Relaxed structures from a DFT study of Ni on Al's site in In3AlAs4 (P-43m)

They can include metastable forms and reference structures, such as a clean host or a free molecule. Learned potentials proposed many of the starting structures, and made any amorphous part.

A periodic cell (Al5As24In18Ni, charge +2, net moment 1 μB), relaxed in HSE06:
48
Lattice="-5.9727 -5.9727 5.9727 -5.9727 5.9727 5.9727 -5.9727 0 -11.9455" pbc="T T T"
In -8.976 0.008 -8.936
As -7.427 1.449 -7.399
In -8.958 -3.012 -6.004
Al -5.998 0.011 -5.965
In -8.971 3.019 -5.963
Ni -11.949 5.945 -5.967
As -10.597 -4.632 -4.622
As -7.431 -1.443 -4.551
As -10.512 1.45 -4.549
As -4.543 1.436 -4.538
In -11.968 -3.022 -3.007
In -5.976 -2.98 -2.998
In -8.953 0 -2.978
In -3.01 -0.023 -2.992
In -11.903 3.019 -3.002
As -10.517 -1.452 -1.456
As -13.381 1.445 -1.471
As -4.561 -1.42 -1.42
As -16.543 -1.312 -1.365
As -7.397 1.432 -1.427
As -10.52 4.573 -1.427
In -8.963 -2.989 -0.004
Al -11.938 0.013 -0.031
Al -5.981 0.009 0.032
In -8.956 2.986 -0.004
As -13.36 -1.418 1.414
As -1.395 -1.316 1.383
As -10.516 1.435 1.424
As -7.393 4.574 1.429
As -7.407 -1.457 1.454
As -4.547 1.446 1.466
In -11.94 -2.979 2.992
In -5.952 -3.02 3
In -14.906 -0.025 2.983
In -8.966 0 2.976
In -5.996 3.02 2.994
As -13.379 1.439 4.531
As -7.401 1.452 4.543
As -7.336 -4.637 4.637
As -10.49 -1.439 4.551
As -4.559 -1.448 4.555
In -8.944 3.019 5.944
In -8.959 -3.017 5.993
Al -11.925 0.014 5.958
Al -5.978 0.012 5.976
As -7.396 -1.446 7.392
As -10.493 1.447 7.407
In -8.943 -0.009 8.933

A periodic cell (Al5As24In18Ni, charge +1, net moment 2 μB), relaxed in HSE06:
48
Lattice="-5.9727 -5.9727 5.9727 -5.9727 5.9727 5.9727 -5.9727 0 -11.9455" pbc="T T T"
As -7.435 1.446 -7.393
In -8.966 -3.023 -5.997
Al -5.997 0.004 -5.968
In -8.978 3.037 -5.969
As -10.568 -4.629 -4.577
As -7.432 -1.452 -4.552
As -10.514 1.452 -4.55
As -4.552 1.435 -4.545
In -11.959 -3.022 -2.997
In -5.973 -2.984 -2.997
In -8.961 0.001 -2.992
In -3.005 -0.005 -3.001
In -11.911 3.032 -3.004
As -10.518 -1.449 -1.455
As -13.374 1.44 -1.468
As -4.558 -1.42 -1.432
As -16.543 -1.326 -1.371
As -7.402 1.427 -1.434
As -10.513 4.565 -1.422
In -8.964 -2.987 -0.003
Al -11.932 0.007 -0.016
Al -5.985 0.003 0.02
In -8.953 2.983 -0.004
As -13.362 -1.42 1.425
As -1.394 -1.326 1.39
As -10.508 1.431 1.43
As -7.399 4.568 1.422
As -7.406 -1.455 1.453
As -4.557 1.443 1.461
In -11.941 -2.98 2.991
In -5.965 -3.026 2.994
In -14.909 -0.007 2.991
In -8.956 0.002 2.99
In -3.002 0.001 3
In -5.986 3.036 2.996
As -13.372 1.441 4.539
As -7.396 1.454 4.545
As -7.369 -4.632 4.595
As -4.561 -1.454 4.553
As -10.49 -1.444 4.551
In -8.937 3.033 5.948
Ni -5.976 -5.957 5.978
In -8.955 -3.025 5.983
Al -11.927 0.01 5.959
Al -5.977 0.012 5.978
As -7.396 -1.452 7.392
As -10.485 1.444 7.402
In -8.947 -0.022 8.942

A periodic cell (Al5As24In18Ni, net moment 3 μB), relaxed in HSE06 with forces of up to 0.19 eV/Å left:
48
Lattice="-5.9727 -5.9727 5.9727 -5.9727 5.9727 5.9727 -5.9727 0 -11.9455" pbc="T T T"
In -8.943 -0.007 -8.971
As -7.411 1.445 -7.406
In -8.974 -3.002 -5.975
Al -5.98 0.006 -5.972
In -8.983 3.011 -5.99
As -10.573 -4.596 -4.602
As -7.415 -1.436 -4.545
As -10.51 1.438 -4.544
As -4.537 1.431 -4.533
In -11.944 -3.002 -3.01
In -5.973 -2.981 -2.987
In -8.959 0.002 -2.985
In -2.971 0.007 -2.969
In -11.943 3.007 -3.005
As -10.517 -1.439 -1.441
As -4.544 -1.424 -1.427
As -13.385 1.44 -1.45
As -7.402 1.434 -1.43
As -10.516 4.554 -1.434
In -8.961 -2.988 -0.003
Al -11.95 0.006 -0.014
Al -5.971 0.008 0.014
Ni -0.011 0.004 0.012
In -8.959 2.991 -0.003
As -13.377 -1.429 1.422
As -7.405 -1.44 1.437
As -1.383 -1.378 1.379
As -10.515 1.434 1.427
As -4.537 1.445 1.446
As -7.402 4.551 1.432
In -11.945 -2.98 2.984
In -5.975 -3 3.004
In -14.945 0.006 2.963
In -8.962 0.001 2.983
In -5.964 3.015 3.006
As -10.504 -1.436 4.544
As -4.539 -1.43 4.539
As -13.384 1.431 4.53
As -7.403 1.439 4.536
As -7.343 -4.598 4.599
In -8.94 -3.006 5.967
Al -11.941 0.005 5.969
Al -5.975 0.006 5.973
In -8.943 3.002 5.973
As -7.41 -1.43 7.405
As -10.51 1.441 7.407
In -8.98 -0.015 8.97
As -10.581 -1.357 10.581

A periodic cell (Al5As24In18Ni, charge -1, net moment 2 μB), relaxed in HSE06:
48
Lattice="-5.9727 -5.9727 5.9727 -5.9727 5.9727 5.9727 -5.9727 0 -11.9455" pbc="T T T"
As -7.402 1.432 -7.409
Al -5.975 0.003 -5.976
In -8.96 3.013 -6.014
In -8.996 -3.025 -5.949
As -10.581 -4.601 -4.601
As -7.421 -1.432 -4.554
As -4.54 1.435 -4.536
As -10.521 1.472 -4.548
In -11.92 -3.017 -3.02
In -5.978 -2.971 -2.986
In -8.972 0.016 -3.002
In -2.958 0.041 -2.958
In -11.985 3.025 -2.995
As -16.448 -1.388 -1.467
As -10.522 -1.428 -1.444
As -4.538 -1.421 -1.437
As -13.379 1.437 -1.437
As -7.404 1.435 -1.436
As -10.51 4.551 -1.435
In -8.962 -2.975 -0.001
Al -11.953 0.006 -0.004
Al -5.97 0.001 0.004
In -8.959 2.996 -0.002
As -13.384 -1.42 1.435
As -7.4 -1.432 1.445
As -10.514 1.437 1.434
As -4.542 1.433 1.431
As -7.41 4.552 1.436
As -1.463 -1.376 1.457
In -11.943 -2.969 2.984
In -6 -3.019 3.022
In -14.963 0.041 2.957
In -8.949 0.016 3.001
In -3.019 -0.017 3.017
In -5.934 3.019 2.988
As -13.383 1.435 4.536
As -7.399 1.473 4.547
As -7.344 -4.6 4.604
As -10.503 -1.429 4.553
As -4.563 -1.438 4.564
In -8.928 -3.022 5.946
Al -11.947 0.007 5.977
Al -5.974 0.019 5.972
In -8.956 3.019 6.012
Ni -5.967 5.842 5.964
As -7.382 -1.44 7.379
As -10.515 1.435 7.408
In -8.926 -0.017 8.923

A periodic cell (Al5As24In18Ni, charge -2, net moment 1 μB), relaxed in HSE06:
48
Lattice="-5.9727 -5.9727 5.9727 -5.9727 5.9727 5.9727 -5.9727 0 -11.9455" pbc="T T T"
As -7.355 -1.354 -10.557
As -10.527 -1.448 -7.386
As -7.417 1.43 -7.426
Ni -11.933 -5.961 -5.976
Al -11.942 0.006 -5.971
Al -5.981 0.016 -5.998
In -8.982 3.024 -6.044
In -8.994 -3.029 -5.921
As -10.549 -4.603 -4.564
As -13.357 -1.448 -4.559
As -7.403 -1.418 -4.551
As -4.554 1.447 -4.56
As -10.521 1.47 -4.547
In -11.896 -3.02 -3.016
In -5.969 -2.957 -2.972
In -14.931 -0.074 -2.973
In -8.973 0.021 -3.006
In -2.968 0.064 -2.983
In -12.014 3.027 -3.009
As -10.525 -1.407 -1.43
As -4.517 -1.415 -1.431
As -13.387 1.431 -1.432
As -7.401 1.444 -1.442
As -10.512 4.548 -1.441
In -8.958 -2.955 0.002
Al -11.959 0.02 0.009
Al -5.956 0.015 -0.005
In -8.957 3.004 -0.001
As -13.397 -1.416 1.432
As -7.389 -1.411 1.438
As -10.511 1.446 1.445
As -4.526 1.428 1.431
As -7.401 4.544 1.444
In -11.944 -2.956 2.976
In -6.015 -3.025 3.021
In -2.981 -0.075 2.973
In -8.942 0.02 3.009
In -14.943 0.064 2.984
In -5.896 3.022 3.006
As -7.39 1.469 4.549
As -7.366 -4.606 4.573
As -10.512 -1.416 4.558
As -13.361 1.448 4.566
In -8.92 -3.028 5.922
Al -11.934 0.018 6.005
In -8.927 3.027 6.042
As -10.492 1.433 7.427
As -10.554 -1.361 10.554

A periodic cell (Al5As24In18Ni, charge +3), relaxed in HSE06:
48
Lattice="-5.9727 -5.9727 5.9727 -5.9727 5.9727 5.9727 -5.9727 0 -11.9455" pbc="T T T"
In -8.96 0.035 -8.945
As -7.411 1.452 -7.397
In -8.952 -2.992 -6
Al -5.995 0.004 -5.948
In -8.981 3.013 -5.935
As -10.61 -4.68 -4.653
As -7.427 -1.442 -4.531
As -10.509 1.43 -4.543
As -4.537 1.439 -4.539
In -11.969 -3.001 -3.004
In -8.937 0.009 -2.961
In -3.016 -0.04 -2.997
In -11.891 3.016 -3.009
In -5.973 2.983 -2.985
As -10.5 -1.456 -1.46
As -13.379 1.451 -1.459
As -4.567 -1.411 -1.409
As -7.39 1.441 -1.416
As -10.53 4.575 -1.42
As -16.593 -1.291 -1.314
In -8.958 -2.993 -0.005
Al -11.93 0.003 -0.042
Al -5.992 0.008 0.042
Ni -0.01 0.002 0.009
In -8.963 2.982 -0.005
As -1.347 -1.305 1.325
As -13.354 -1.415 1.407
As -10.525 1.438 1.416
As -7.394 4.573 1.418
As -7.415 -1.459 1.455
As -4.543 1.454 1.461
In -5.948 -3 2.995
In -14.903 -0.044 2.993
In -8.978 0.004 2.959
In -11.944 2.983 2.98
In -6.03 3.016 3.002
As -10.489 -1.446 4.527
As -4.543 -1.447 4.545
As -13.379 1.435 4.531
As -7.41 1.43 4.541
As -7.307 -4.677 4.647
Al -11.923 -0.003 5.944
In -8.943 3.009 5.927
In -8.961 -2.998 5.996
Al -5.973 0.008 5.973
As -7.404 -1.442 7.4
As -10.512 1.445 7.398
In -8.958 0.034 8.943

A periodic cell (Al5As24In18Ni, charge -3), relaxed in HSE06:
48
Lattice="-5.9727 -5.9727 5.9727 -5.9727 5.9727 5.9727 -5.9727 0 -11.9455" pbc="T T T"
As -10.509 -1.43 -7.393
As -7.4 1.424 -7.432
As -10.632 4.653 -7.275
In -8.998 3.019 -6.075
Ni -11.932 -5.958 -5.967
Al -11.94 -0.001 -5.963
Al -5.963 0.023 -5.993
In -9.017 -3.025 -5.891
As -13.24 4.653 -4.657
As -10.623 -4.642 -4.641
As -13.369 -1.434 -4.536
As -7.393 -1.409 -4.542
As -4.529 1.446 -4.539
As -10.517 1.466 -4.539
In -11.874 -3.026 -3.034
In -5.961 -2.944 -2.954
In -8.967 0.028 -2.996
In -12.049 3.022 -3.015
In -14.977 -0.101 -2.921
In -2.915 0.089 -2.934
As -10.526 -1.399 -1.422
As -4.493 -1.418 -1.413
As -13.404 1.431 -1.413
As -7.392 1.451 -1.431
As -10.516 4.544 -1.448
In -8.953 -2.943 0.007
Al -11.97 0.024 0.017
Al -5.935 0.022 0
In -8.952 3.021 0.005
As -13.407 -1.421 1.429
As -7.379 -1.4 1.438
As -4.498 1.431 1.427
As -10.513 1.455 1.447
As -7.387 4.54 1.463
In -2.929 -0.105 2.931
In -14.985 0.089 2.945
In -11.943 -2.946 2.973
In -8.94 0.029 3.009
In -5.854 3.019 3.033
In -6.03 -3.024 3.051
As -10.512 -1.407 4.558
As -13.375 1.447 4.556
As -7.388 1.465 4.554
As -7.277 -4.646 4.655
In -8.885 -3.026 5.9
Al -11.942 0.023 6.011
In -8.903 3.02 6.086
As -10.504 1.429 7.443

A periodic cell (Al5As24In18Ni, charge +1, net moment 4 μB), relaxed in HSE06 with forces of up to 0.22 eV/Å left:
48
Lattice="-5.9727 -5.9727 5.9727 -5.9727 5.9727 5.9727 -5.9727 0 -11.9455" pbc="T T T"
As -7.345 -1.357 -10.571
As -10.51 -1.427 -7.404
As -7.405 1.441 -7.406
In -8.968 -3 -5.968
Al -5.976 0 -5.961
In -8.982 2.996 -5.992
As -10.579 -4.591 -4.61
As -10.516 1.433 -4.551
As -7.409 -1.435 -4.536
As -4.53 1.43 -4.532
In -11.944 -3.003 -3.011
In -5.969 -2.988 -2.976
In -14.942 -0.015 -2.97
In -8.966 0.001 -2.992
In -2.96 0.019 -2.961
In -11.937 2.994 -3.004
As -10.518 -1.439 -1.442
As -4.537 -1.414 -1.419
As -13.379 1.446 -1.443
As -7.404 1.434 -1.44
As -10.515 4.56 -1.433
In -8.961 -2.99 -0.004
Al -11.939 0.007 -0.01
Al -5.982 0.008 0.011
Ni -0.01 0.003 0.011
In -8.958 2.973 -0.004
As -13.382 -1.418 1.415
As -7.405 -1.44 1.438
As -10.511 1.434 1.436
As -4.542 1.45 1.44
As -7.405 4.558 1.432
In -11.948 -2.987 2.972
In -5.976 -3.002 3.007
In -14.957 0.017 2.954
In -8.954 0 2.992
In -2.981 -0.009 2.969
In -5.97 3.004 3.004
As -10.51 -1.435 4.537
As -13.389 1.43 4.526
As -7.396 1.435 4.543
As -7.338 -4.594 4.607
In -8.946 -3.004 5.961
Al -11.947 0 5.959
Al -5.974 0 5.973
In -8.945 2.986 5.976
As -7.412 -1.425 7.402
As -10.517 1.437 7.406
As -10.589 -1.339 10.584

A periodic cell (Al5As24In18Ni, charge +2, net moment 1 μB), relaxed in DD-RSH-CAM:
48
Lattice="-5.9727 -5.9727 5.9727 -5.9727 5.9727 5.9727 -5.9727 0 -11.9455" pbc="T T T"
As -7.419 1.425 -7.418
In -8.933 -2.976 -5.983
Al -5.978 0.015 -5.995
In -8.978 2.979 -6.019
Ni -11.883 -5.882 -5.908
As -10.526 1.44 -4.565
As -4.561 1.445 -4.567
As -7.389 -1.396 -4.546
As -10.426 -4.464 -4.438
In -11.959 -2.973 -2.969
In -5.969 -2.979 -2.989
In -14.923 -0.057 -2.984
In -8.962 0.01 -2.989
In -3.019 -0.01 -3.022
In -11.941 2.985 -3.005
In -5.985 2.987 -2.998
As -13.394 1.436 -1.45
As -10.524 -1.392 -1.414
As -4.546 -1.42 -1.417
As -7.391 1.426 -1.427
As -10.523 4.552 -1.431
In -8.967 -2.981 -0.006
Al -11.957 0.03 -0.001
Al -5.967 0.003 0.011
In -8.957 2.975 -0.009
As -13.383 -1.42 1.4
As -7.401 -1.424 1.43
As -1.44 -1.408 1.398
As -10.525 1.445 1.426
As -4.547 1.418 1.438
As -7.394 4.556 1.432
In -5.984 -3.023 2.985
In -14.882 -0.026 3.022
In -8.973 -0.009 2.974
In -2.987 -0.041 2.975
In -5.962 2.97 2.983
As -7.435 -4.574 4.543
As -10.527 -1.419 4.544
As -4.568 -1.443 4.548
As -7.405 1.432 4.536
As -13.35 1.447 4.568
As -4.596 4.585 4.562
In -8.974 -3.023 5.953
Al -11.933 0 5.983
Al -5.984 -0.007 5.963
In -8.949 2.967 5.967
As -7.405 -1.436 7.377
As -10.512 1.413 7.421

A periodic cell (Al5As24In18Ni, charge +1, net moment 2 μB), relaxed in DD-RSH-CAM with forces of up to 0.13 eV/Å left:
48
Lattice="-5.9727 -5.9727 5.9727 -5.9727 5.9727 5.9727 -5.9727 0 -11.9455" pbc="T T T"
As -7.393 1.432 -7.417
In -8.956 -2.981 -5.975
Al -5.978 0.007 -5.983
In -8.963 2.994 -6.018
As -10.529 -4.542 -4.572
As -7.398 -1.42 -4.551
As -10.503 1.438 -4.552
As -4.547 1.439 -4.555
As -13.444 4.463 -4.464
In -11.922 -2.994 -3.016
In -5.963 -2.971 -2.987
In -8.949 0.005 -2.987
In -2.981 0.021 -2.991
In -11.917 2.959 -2.964
As -16.508 -1.384 -1.402
As -10.522 -1.411 -1.44
As -4.535 -1.413 -1.42
As -13.385 1.416 -1.413
As -7.388 1.438 -1.428
As -10.508 4.561 -1.428
In -8.966 -2.98 -0.014
Al -11.939 0 0.006
Al -5.966 0.01 0.008
In -8.947 2.988 0.004
Ni -0.066 -0.057 0.057
As -13.381 -1.419 1.42
As -7.405 -1.418 1.415
As -10.52 1.444 1.425
As -4.53 1.433 1.424
As -7.39 4.562 1.44
In -11.949 -2.978 2.977
In -5.985 -2.978 2.974
In -14.927 0.016 2.968
In -8.957 0.007 2.976
In -3.002 0 3.002
In -5.93 3 2.987
As -10.518 -1.411 4.537
As -13.371 1.447 4.537
As -7.393 1.443 4.531
As -7.373 -4.541 4.553
As -4.571 -1.426 4.563
In -8.945 -2.995 5.937
Al -11.953 0 5.959
Al -5.989 0.015 5.985
In -8.969 2.959 5.965
As -7.411 -1.422 7.4
As -10.542 1.414 7.412
In -8.953 -0.014 8.951

A periodic cell (Al5As24In18Ni, net moment 3 μB), relaxed in DD-RSH-CAM with forces of up to 0.14 eV/Å left:
48
Lattice="-5.9727 -5.9727 5.9727 -5.9727 5.9727 5.9727 -5.9727 0 -11.9455" pbc="T T T"
Ni -6.02 -0.035 -11.889
As -7.394 1.431 -7.419
In -8.957 -2.977 -5.971
Al -5.973 0.007 -5.985
In -8.956 3.007 -6.014
As -10.516 -4.543 -4.554
As -7.396 -1.424 -4.553
As -10.504 1.441 -4.552
As -4.545 1.435 -4.555
In -11.912 -2.983 -3.007
In -5.968 -2.976 -2.988
In -8.953 0.007 -2.993
In -2.973 0.033 -2.988
In -11.925 2.969 -2.966
As -16.505 -1.403 -1.408
As -10.518 -1.41 -1.434
As -4.537 -1.418 -1.429
As -13.384 1.413 -1.41
As -7.394 1.435 -1.433
As -10.507 4.556 -1.432
In -8.964 -2.979 -0.01
Al -11.938 -0.004 0.017
Al -5.969 0.007 0
In -8.951 2.992 -0.002
As -13.382 -1.422 1.431
As -7.402 -1.423 1.419
As -10.515 1.443 1.428
As -4.538 1.434 1.42
As -7.405 4.551 1.432
In -11.946 -2.977 2.976
In -5.989 -2.979 2.98
In -14.931 0.036 2.971
In -8.955 0.008 2.98
In -3.003 0.003 2.994
In -5.935 3.016 2.982
As -7.386 -4.553 4.546
As -10.518 -1.416 4.536
As -13.367 1.441 4.543
As -7.392 1.443 4.531
As -4.571 -1.429 4.563
In -8.944 -2.992 5.932
Al -11.959 -0.006 5.961
Al -5.987 0.018 5.987
In -8.977 2.962 5.959
As -7.407 -1.431 7.398
As -10.541 1.408 7.415
As -7.472 4.465 7.469
In -8.955 -0.021 8.954

A periodic cell (Al5As24In18Ni, charge -1, net moment 2 μB), relaxed in DD-RSH-CAM:
48
Lattice="-5.9727 -5.9727 5.9727 -5.9727 5.9727 5.9727 -5.9727 0 -11.9455" pbc="T T T"
As -7.39 1.42 -7.417
Al -5.968 0.001 -5.986
In -8.948 2.989 -6.013
In -8.98 -3.003 -5.946
As -10.541 -4.555 -4.561
As -7.403 -1.418 -4.555
As -4.549 1.437 -4.551
As -10.522 1.461 -4.548
In -11.917 -2.994 -3.004
In -5.976 -2.969 -2.984
In -14.903 -0.017 -3.013
In -8.97 0.013 -3
In -2.972 0.047 -2.974
In -11.986 3 -2.981
As -10.524 -1.412 -1.428
As -4.531 -1.422 -1.437
As -13.38 1.423 -1.417
As -7.401 1.436 -1.437
As -10.51 4.547 -1.439
In -8.961 -2.971 -0.002
Al -11.955 0.003 0.012
Al -5.968 0 -0.012
In -8.96 2.995 -0.003
As -13.39 -1.422 1.435
As -7.398 -1.415 1.429
As -10.518 1.437 1.435
As -4.54 1.42 1.412
As -7.41 4.546 1.439
As -1.476 -1.429 1.472
In -11.944 -2.968 2.982
In -6.004 -2.995 3.005
In -14.95 0.047 2.972
In -8.952 0.014 2.999
In -3.015 -0.019 3.008
In -5.935 2.994 2.974
As -7.399 1.461 4.547
As -7.383 -4.554 4.563
As -10.519 -1.415 4.555
As -4.563 -1.431 4.564
As -13.372 1.436 4.55
In -8.943 -3 5.944
Al -11.954 0.003 5.987
Al -5.974 0.017 5.971
In -8.969 2.995 6.012
Ni -5.967 5.873 5.964
As -7.382 -1.433 7.379
As -10.528 1.423 7.415
As -10.463 -1.439 10.464

A periodic cell (Al5As24In18Ni, charge -2, net moment 1 μB), relaxed in DD-RSH-CAM:
48
Lattice="-5.9727 -5.9727 5.9727 -5.9727 5.9727 5.9727 -5.9727 0 -11.9455" pbc="T T T"
As -7.367 -1.383 -10.549
As -10.527 -1.438 -7.385
As -7.404 1.421 -7.43
Ni -11.926 -5.958 -5.975
Al -11.942 0.008 -5.972
Al -5.973 0.016 -6.001
In -8.975 3.007 -6.047
In -8.986 -3.013 -5.919
As -13.356 -1.437 -4.56
As -7.391 -1.408 -4.554
As -4.556 1.446 -4.563
As -10.536 -4.572 -4.548
As -10.521 1.462 -4.547
In -11.896 -3.002 -3.006
In -5.967 -2.956 -2.97
In -14.933 -0.076 -2.969
In -8.971 0.017 -3.004
In -2.968 0.066 -2.984
In -12.018 3.01 -3.002
As -10.528 -1.396 -1.418
As -4.513 -1.416 -1.427
As -13.389 1.424 -1.418
As -7.399 1.444 -1.441
As -10.516 4.546 -1.445
In -8.958 -2.954 0.002
Al -11.961 0.021 0.019
Al -5.954 0.016 -0.015
In -8.958 3.005 -0.001
As -13.401 -1.417 1.428
As -7.385 -1.401 1.426
As -10.513 1.446 1.445
As -4.523 1.419 1.416
As -7.398 4.541 1.446
In -11.946 -2.954 2.974
In -6.017 -3.009 3.014
In -2.978 -0.076 2.969
In -8.943 0.016 3.007
In -14.942 0.067 2.985
In -5.895 3.004 2.997
As -7.39 1.46 4.548
As -7.378 -4.58 4.56
As -10.523 -1.408 4.56
As -13.358 1.447 4.57
In -8.926 -3.013 5.921
Al -11.942 0.016 6.008
In -8.936 3.008 6.044
As -10.505 1.424 7.431
As -10.547 -1.39 10.543

A periodic cell (Al5As24In18Ni, charge +3), relaxed in DD-RSH-CAM:
48
Lattice="-5.9727 -5.9727 5.9727 -5.9727 5.9727 5.9727 -5.9727 0 -11.9455" pbc="T T T"
As -7.431 1.419 -7.436
As -10.574 4.618 -7.292
In -8.902 -2.996 -5.99
Al -5.985 0.036 -5.995
In -8.967 2.971 -5.975
Ni -11.955 -5.877 -5.947
As -10.44 -4.602 -4.552
As -7.391 -1.393 -4.553
As -10.521 1.42 -4.551
As -4.566 1.474 -4.591
In -3.083 -0.016 -3.054
In -11.922 -3.042 -3.01
In -5.97 -2.981 -2.997
In -14.923 -0.038 -2.97
In -8.939 0.002 -2.967
In -11.915 3.023 -3.021
As -10.529 -1.424 -1.462
As -13.36 1.434 -1.475
As -4.564 -1.4 -1.399
As -7.39 1.451 -1.421
As -10.524 4.593 -1.441
In -8.956 -2.943 -0.009
Al -11.929 0.018 -0.034
Al -5.992 0.023 0.035
In -8.964 2.989 -0.009
As -1.413 -1.384 1.343
As -13.355 -1.41 1.392
As -10.524 1.448 1.417
As -7.395 4.586 1.437
As -7.39 -1.427 1.455
As -4.563 1.437 1.481
In -11.94 -2.984 2.989
In -5.995 -3.037 2.997
In -14.828 -0.025 3.038
In -8.978 -0.002 2.961
In -3 -0.039 2.977
In -6.006 3.018 3.019
As -7.456 -4.623 4.549
As -10.517 -1.407 4.549
As -4.56 -1.478 4.558
As -7.404 1.418 4.553
As -13.344 1.469 4.579
In -8.998 -3.022 5.978
Al -11.927 0.019 5.985
Al -5.98 -0.029 5.98
In -8.97 2.966 5.961
As -7.405 -1.478 7.397
As -10.499 1.409 7.438

A periodic cell (Al5As24In18Ni, charge +3), relaxed in DD-RSH-CAM:
48
Lattice="-5.9727 -5.9727 5.9727 -5.9727 5.9727 5.9727 -5.9727 0 -11.9455" pbc="T T T"
As -7.415 1.426 -7.425
Ni -11.944 -5.825 -5.957
In -8.926 -2.992 -5.978
Al -5.989 0.006 -5.996
In -8.979 2.983 -5.99
As -10.518 1.431 -4.554
As -4.572 1.443 -4.584
As -10.419 -4.527 -4.469
As -7.387 -1.406 -4.542
In -11.937 -3 -2.983
In -14.918 -0.028 -2.983
In -8.947 0 -2.981
In -3.057 -0.029 -3.039
In -11.927 2.993 -3.004
In -5.974 2.975 -2.993
As -10.511 -1.41 -1.425
As -4.558 -1.418 -1.409
As -13.371 1.428 -1.447
As -7.39 1.436 -1.427
As -10.516 4.561 -1.426
In -8.96 -2.991 -0.006
Al -11.944 0.013 -0.01
Al -5.981 0.012 0.012
In -8.961 2.966 -0.005
As -13.365 -1.422 1.405
As -7.406 -1.417 1.426
As -1.409 -1.392 1.401
As -10.525 1.435 1.426
As -4.551 1.428 1.443
As -7.404 4.561 1.426
In -5.982 -3.008 2.98
In -14.86 -0.035 3.035
In -8.972 -0.008 2.976
In -3.008 -0.027 2.985
In -11.942 2.978 2.985
In -5.987 2.992 3
As -7.485 -4.546 4.481
As -10.532 -1.412 4.537
As -7.403 1.43 4.548
As -4.562 -1.453 4.556
As -13.342 1.443 4.577
In -8.988 -3 5.967
Al -11.928 -0.001 5.989
Al -5.977 -0.009 5.975
In -8.945 2.983 5.977
As -7.393 -1.452 7.389
As -10.507 1.422 7.42
As -10.559 -1.378 10.553

A periodic cell (Al5As24In18Ni, charge -3), relaxed in DD-RSH-CAM:
48
Lattice="-5.9727 -5.9727 5.9727 -5.9727 5.9727 5.9727 -5.9727 0 -11.9455" pbc="T T T"
As -10.512 -1.427 -7.39
As -7.399 1.421 -7.433
As -10.638 4.653 -7.272
In -8.998 3.019 -6.08
Ni -11.932 -5.956 -5.967
Al -11.939 0 -5.963
Al -5.963 0.023 -5.998
In -9.017 -3.024 -5.887
As -13.234 4.653 -4.66
As -10.627 -4.641 -4.641
As -13.366 -1.431 -4.539
As -7.388 -1.405 -4.546
As -4.534 1.442 -4.543
As -10.52 1.467 -4.542
In -11.872 -3.024 -3.032
In -5.961 -2.944 -2.954
In -8.968 0.027 -2.998
In -12.054 3.02 -3.014
In -14.978 -0.108 -2.92
In -2.914 0.095 -2.933
As -10.53 -1.394 -1.416
As -4.492 -1.416 -1.412
As -13.405 1.427 -1.409
As -7.39 1.448 -1.429
As -10.518 4.545 -1.45
In -8.953 -2.944 0.007
Al -11.972 0.024 0.02
Al -5.932 0.022 -0.003
In -8.952 3.02 0.005
As -13.409 -1.419 1.427
As -7.376 -1.396 1.433
As -4.497 1.427 1.423
As -10.515 1.452 1.445
As -7.386 4.54 1.465
In -2.928 -0.112 2.928
In -14.986 0.095 2.944
In -6.033 -3.022 3.05
In -11.943 -2.946 2.973
In -8.939 0.028 3.01
In -5.849 3.018 3.032
As -10.516 -1.404 4.562
As -13.37 1.442 4.56
As -7.385 1.465 4.557
As -7.273 -4.645 4.656
In -8.884 -3.025 5.896
Al -11.942 0.023 6.015
In -8.902 3.021 6.091
As -10.505 1.426 7.444

A periodic cell (Al5As24In18Ni, charge +1, net moment 4 μB), relaxed in DD-RSH-CAM with forces of up to 0.15 eV/Å left:
48
Lattice="-5.9727 -5.9727 5.9727 -5.9727 5.9727 5.9727 -5.9727 0 -11.9455" pbc="T T T"
As -7.391 1.43 -7.418
In -8.953 -2.98 -5.968
Al -5.973 0.001 -5.981
In -8.959 2.991 -6.017
As -10.521 -4.541 -4.561
As -10.51 1.443 -4.553
As -4.548 1.437 -4.559
As -7.393 -1.42 -4.548
As -13.439 4.471 -4.471
In -11.916 -2.992 -3.012
In -5.962 -2.981 -2.984
In -14.923 -0.019 -2.99
In -8.956 0.005 -2.995
In -2.978 0.036 -2.987
In -11.922 2.964 -2.961
As -16.512 -1.383 -1.405
As -10.521 -1.407 -1.436
As -4.531 -1.414 -1.425
As -13.382 1.418 -1.407
As -7.392 1.434 -1.433
As -10.502 4.563 -1.426
In -8.967 -2.986 -0.013
Al -11.935 -0.003 0.015
Al -5.969 0.001 -0.002
In -8.946 2.977 0
Ni -0.058 -0.038 0.059
As -13.385 -1.412 1.426
As -7.405 -1.418 1.414
As -10.515 1.443 1.428
As -4.537 1.433 1.419
As -7.399 4.562 1.437
In -11.949 -2.988 2.972
In -5.988 -2.983 2.978
In -14.934 0.039 2.969
In -8.95 0.007 2.983
In -3.004 -0.005 2.995
In -5.931 2.997 2.985
As -7.386 -4.546 4.544
As -10.524 -1.409 4.532
As -13.365 1.447 4.543
As -7.392 1.445 4.535
As -4.573 -1.426 4.565
In -8.951 -2.999 5.927
Al -11.958 -0.005 5.958
Al -5.988 0.018 5.985
In -8.972 2.959 5.966
As -7.41 -1.424 7.393
As -10.54 1.413 7.414
